Computed values

Q: What does HSE06 on r2SCAN geometries give for a Ga atom (bonded to 5 O; 3.40 Å from the defect) at an O vacancy (charge +2; the missing O was bonded to 2 In, 1 Ga and 1 Zn; nearest metals In at 2.3 Å, Zn at 2.3 Å, In at 2.9 Å, Ga at 2.9 Å and Ga at 3.4 Å) in a-In–Ga–Zn–O with cation ratio In:Ga:Zn = 2:3:1 (remark: such values missed their lab check; a learned potential made the glass)?
A: The C_Q (e²qQ/h) of ⁷¹Ga is -12.8 MHz.

Task: estimate the r²SCAN result for a Ga atom (neighbours O at 1.89, 1.91, 1.99 and 2.06 Å; H at 1.58 Å; nearest metal In at 2.99 Å; 1.58 Å from the defect) at an O vacancy holding one H (charge -1; as H on metal; the missing O was bonded to 2 Ga; nearest metals Ga at 1.9 Å, Ga at 2.3 Å, Zn at 2.6 Å, Ga at 2.9 Å and Zn at 3.0 Å) in amorphous In-Ga-Zn oxide (In:Ga:Zn = 1:4:1) (remark: such values missed their lab check; a learned potential made the glass; metals trap two of the electrons, and in HSE06 such forms are almost never as stable as charge +1).
Answer: C_Q (e²qQ/h) of ⁷¹Ga -20.0 MHz and quadrupole asymmetry parameter η 0.10

Q: What does LAK on r2SCAN geometries give for a Ga atom (bonded to 4 O; 3.98 Å from the defect) at interstitial H (charge -1; as H on metal; nearest metals Ga at 1.6 Å, Zn at 1.8 Å, Ga at 2.9 Å, Ga at 3.2 Å and In at 3.4 Å) in a-In–Ga–Zn–O with cation ratio In:Ga:Zn = 3:2:1 (remark: such values missed their lab check; a learned potential made the glass; usually not the lowest form at this charge)?
A: The C_Q (e²qQ/h) of ⁷¹Ga is 6.2 MHz.

Task: estimate the r2SCAN with semicore states result for a Ga atom (bonded to 4 O at 1.81 to 1.94 Å) (the higher in coupling of 2 such) in amorphous Ga-Zn oxide (Ga:Zn = 2:1) (defect-free, quenched sample 7) (remark: such values missed their lab check; a learned potential made the glass).
Answer: C_Q (e²qQ/h) of ⁷¹Ga 23.3 MHz

Q: What does r²SCAN give for a Ga atom (bonded to 4 O; 2.74 Å from the defect) at interstitial H (charge -1; as H on metal; nearest metals In at 1.7 Å, Ga at 2.3 Å, Ga at 2.7 Å, Ga at 2.9 Å and Ga at 3.0 Å) in amorphous In-Ga-O with In:Ga = 1:5 (remark: such values missed their lab check; a learned potential made the glass; usually not the lowest form at this charge; includes a lasting rearrangement of the glass)?
A: The C_Q (e²qQ/h) of ⁷¹Ga is 11.7 MHz and the quadrupole asymmetry parameter η is 0.64.

Task: estimate the HSE06 on r2SCAN geometries result for a Ga atom (bonded to 4 O; to 5 O without the defect; 3.24 Å from the defect) at an O vacancy (charge +2; the missing O was bonded to 3 Ga and 1 Zn; nearest metals Zn at 2.3 Å, Ga at 2.4 Å, Ga at 2.5 Å, Ga at 2.6 Å and Ga at 3.2 Å) in amorphous Ga-Zn-O with Ga:Zn = 5:1 (remark: such values missed their lab check; a learned potential made the glass; includes a lasting rearrangement of the glass; the sign means little, as η is near 1).
Answer: C_Q (e²qQ/h) of ⁷¹Ga 20.4 MHz

Task: estimate the HSE06 on r2SCAN geometries result for a Ga atom (bonded to 4 O; 2.62 Å from the defect) at interstitial H (charge +1; as a hydroxyl; nearest metals Ga at 2.4 Å, Zn at 2.4 Å, Zn at 2.5 Å, Ga at 2.6 Å and Zn at 2.7 Å) in amorphous Ga-Zn oxide (Ga:Zn = 1:5) (remark: such values missed their lab check; a learned potential made the glass).
Answer: C_Q (e²qQ/h) of ⁷¹Ga 10.3 MHz

Task: estimate the LAK on r2SCAN geometries result for a Ga atom (bonded to 4 O; 2.50 Å from the defect) at an O vacancy (charge 0; the missing O was bonded to 2 Ga and 1 Zn; nearest metals Zn at 1.5 Å, Ga at 1.6 Å, Ga at 2.5 Å, Zn at 3.0 Å and Ga at 3.3 Å) in amorphous Ga-Zn-O with Ga:Zn = 1:1 (remark: such values missed their lab check; a learned potential made the glass).
Answer: C_Q (e²qQ/h) of ⁷¹Ga 19.8 MHz

Task: estimate the LAK on r2SCAN geometries result for a Ga atom (bonded to 4 O; 2.72 Å from the defect) at interstitial H (charge -1; as H on metal; nearest metals Ga at 1.6 Å, Ga at 2.7 Å, Ga at 2.9 Å, Zn at 3.2 Å and Zn at 3.4 Å) in a-In–Ga–Zn–O with cation ratio In:Ga:Zn = 1:2:1 (remark: such values missed their lab check; a learned potential made the glass; usually not the lowest form at this charge).
Answer: C_Q (e²qQ/h) of ⁷¹Ga -16.1 MHz

Task: estimate the r²SCAN result for a Ga atom (bonded to 4 O; 3.53 Å from the defect) at interstitial H (charge -1; as H on metal; nearest metals Ga at 1.5 Å, Ga at 2.5 Å, Ga at 2.8 Å, Ga at 3.2 Å and Ga at 3.4 Å) in a-Ga2O3 (remark: such values missed their lab check; a learned potential made the glass; usually not the lowest form at this charge).
Answer: C_Q (e²qQ/h) of ⁷¹Ga -16.8 MHz and quadrupole asymmetry parameter η 0.76

Q: What does r2SCAN with semicore states give for a Ga atom (bonded to 5 O at 1.87 to 2.04 Å) in amorphous In-Ga oxide (In:Ga = 2:1) (defect-free, quenched sample 4) (remark: such values missed their lab check; a learned potential made the glass)?
A: The C_Q (e²qQ/h) of ⁷¹Ga is 16.5 MHz.

Q: What does HSE06 on r2SCAN geometries give for a Ga atom (bonded to 5 O; 3.33 Å from the defect) (the higher in coupling of 2 such) at interstitial H (charge +1; as a hydroxyl; nearest metals Ga at 2.3 Å, Ga at 2.5 Å, Ga at 2.6 Å, In at 2.8 Å and In at 2.9 Å) in amorphous In-Ga oxide (In:Ga = 1:2) (remark: such values missed their lab check; a learned potential made the glass)?
A: The C_Q (e²qQ/h) of ⁷¹Ga is -9.7 MHz.

Q: What does HSE06 on r2SCAN geometries give for a Ga atom (bonded to 4 O; 3.57 Å from the defect) at an O vacancy holding one H (charge -1; as H on metal; the missing O was bonded to 2 In and 2 Zn; nearest metals Zn at 1.7 Å, Zn at 1.9 Å, In at 2.4 Å, Zn at 2.5 Å and Ga at 3.2 Å) in a-In–Ga–Zn–O with cation ratio In:Ga:Zn = 3:1:1 (remark: such values missed their lab check; a learned potential made the glass; it may ionize in a larger cell; metals trap two of the electrons, and in HSE06 such forms are almost never as stable as charge +1; includes a lasting rearrangement of the glass)?
A: The C_Q (e²qQ/h) of ⁷¹Ga is -12.1 MHz.

Q: What does r²SCAN give for a Ga atom (bonded to 4 O; 3.82 Å from the defect) at an O vacancy holding one H (charge -1; as H on metal; the missing O was bonded to 1 Ga and 2 Zn; nearest metals Zn at 1.6 Å, Ga at 1.6 Å, Zn at 2.6 Å, Zn at 2.7 Å and Zn at 3.4 Å) in a-In–Ga–Zn–O with cation ratio In:Ga:Zn = 2:1:1 (remark: such values missed their lab check; a learned potential made the glass; it may ionize in a larger cell; metals trap two of the electrons, and in HSE06 such forms are almost never as stable as charge +1)?
A: The C_Q (e²qQ/h) of ⁷¹Ga is -12.5 MHz and the quadrupole asymmetry parameter η is 0.77.

Q: What does LAK on r2SCAN geometries give for a Ga atom (bonded to 4 O; 2.90 Å from the defect) at an O vacancy (charge +2; the missing O was bonded to 1 Ga and 2 Zn; nearest metals Zn at 2.3 Å, Zn at 2.6 Å, Ga at 2.9 Å, Zn at 3.1 Å and Zn at 3.1 Å) in amorphous Ga-Zn-O with Ga:Zn = 1:2 (remark: such values missed their lab check; a learned potential made the glass)?
A: The C_Q (e²qQ/h) of ⁷¹Ga is 26.9 MHz.

Task: estimate the LAK on r2SCAN geometries result for a Ga atom (neighbours O at 1.81, 1.87, 1.99 and 2.08 Å; H at 1.59 Å; nearest metal Ga at 3.04 Å; 1.58 Å from the defect) at an O vacancy with one H 3.2 Å away (charge -1; as H on metal; the missing O was bonded to 3 In and 1 Ga; the metals nearest to the vacant site are Ga at 1.7 Å, In at 1.8 Å, In at 2.5 Å, Ga at 3.6 Å and Ga at 3.7 Å) in amorphous In-Ga-O with In:Ga = 1:1 (remark: such values missed their lab check; a learned potential made the glass; metals trap two of the electrons, and in HSE06 such forms are almost never as stable as charge +1; the sign means little, as η is near 1).
Answer: C_Q (e²qQ/h) of ⁷¹Ga 15.8 MHz and quadrupole asymmetry parameter η 0.90

Q: What does r²SCAN give for a Ga atom (bonded to 4 O; 3.79 Å from the defect) at an O vacancy with one H 4.0 Å away (charge -1; as H on metal; the missing O was bonded to 1 In, 1 Ga and 1 Zn; the metals nearest to the vacant site are Ga at 1.4 Å, In at 1.7 Å, Zn at 2.2 Å, Zn at 3.3 Å and In at 3.5 Å) in a-InGaZnO4 (remark: such values missed their lab check; a learned potential made the glass; metals trap two of the electrons, and in HSE06 such forms are almost never as stable as charge +1)?
A: The C_Q (e²qQ/h) of ⁷¹Ga is -9.3 MHz and the quadrupole asymmetry parameter η is 0.64.

Q: What does r²SCAN give for a Ga atom (bonded to 4 O; 3.65 Å from the defect) at an O vacancy holding two H (charge 0; as two H on metals; the missing O was bonded to 1 Ga and 3 Zn; nearest metals Ga at 1.6 Å, Zn at 2.1 Å, Zn at 2.2 Å, Zn at 2.7 Å and Zn at 3.4 Å) in a-In–Ga–Zn–O with cation ratio In:Ga:Zn = 1:3:6 (remark: such values missed their lab check; a learned potential made the glass; the sign means little, as η is near 1)?
A: The C_Q (e²qQ/h) of ⁷¹Ga is -19.8 MHz and the quadrupole asymmetry parameter η is 0.99.